Q: What does transition-state theory with Eckart tunneling on PW6B95-D3(BJ)//ωB97X-D3(BJ) give for the gas-phase reaction Ru(C2H5)Cp(CO)2 + SiCl(OSiH3)3 → RuCpCl(CO)2 + Si(OSiH3)3(CH2CH3) (second reactant: a molecular model of a chloride; surface modeled: silica) (remark: not checked against measurements)?
A: The common logarithm of the high-pressure limiting rate coefficient in cm³ molecule⁻¹ s⁻¹ at 100 °C is -40.5, the common logarithm of the high-pressure limiting rate coefficient in cm³ molecule⁻¹ s⁻¹ at 200 °C is -35.7, the common logarithm of the high-pressure limiting rate coefficient in cm³ molecule⁻¹ s⁻¹ at 300 °C is -32.5 and the common logarithm of the high-pressure limiting rate coefficient in cm³ molecule⁻¹ s⁻¹ at 400 °C is -30.3.